Calculated properties

tetragonal Ba2SO in P4/mmm; DFT-PBEsol (remark: doubtful: the cell and its end members may not have kept one structure); energy of mixing from BaS and BaO in the Fm-3m structure 215.8 meV/atom